Computed values

With r²SCAN+rVV10, we obtain for rearranged, initially bare β-Si3N4(0001) with 4.0 N/nm² each replaced by 3 Br (surface unit cell of 1.50 nm²) (remark: a rebuilt layer, which a real surface needn't reach) a mean net atomic charge (Bader) of added Br with 1 Si neighbors of -0.70 e and a mean Br-Si bond length for added bromine bonded to 1 Si of 2.197 Å. With r²SCAN+rVV10, we obtain for 3/4-ML F-covered AlN(0001) (ML = one F per top Al) after uptake of 6.0 HF per nm² (surface unit cell of 1.00 nm²) (remark: a rebuilt layer, which a real surface needn't reach; the polar slab has an unscreened field) a mean net Bader charge on added F coordinated to 2 Al and lying more than 0.6 Å below at least one of them of -0.91 e and a mean fluorine–aluminum bond length for added fluorine that is 2-fold coordinated by aluminum and sits over 0.6 Å below at least one of those atoms of 1.871 Å. Calculations on the initially clean α-Al2O3(1-102) surface with 8.2 O atoms per nm² each replaced by 2 F (surface unit cell of 1.22 nm²) with r²SCAN+rVV10 (remark: a rebuilt layer, which a real surface needn't reach) yield a mean net atomic charge (Bader) of added F with 2 Al neighbors of -0.89 e and a mean F-Al bond length for added fluorine bonded to 2 Al of 1.823 Å. With r²SCAN+rVV10, we obtain for diamond(111), with one H on each top C atom, after replacing 13.7 H per nm² by Cl (surface unit cell of 0.88 nm²) (remark: this coverage is unstable against its neighbours, or a lower structure was missed) a mean net atomic charge (Bader) of added Cl with 1 C neighbors of -0.19 e and a mean Cl-C bond length for added chlorine bonded to 1 C of 1.814 Å. With r²SCAN+rVV10, we obtain for a rearranged, initially bare monoclinic ZrO2(001) surface in which 0.9 O atoms per nm² have each been replaced by 2 F (surface unit cell of 1.07 nm²) (remark: a rebuilt layer, which a real surface needn't reach) a mean net atomic charge (Bader) of added F with 2 Zr neighbors of -0.78 e and a mean F-Zr bond length for added fluorine bonded to 2 Zr of 2.195 Å.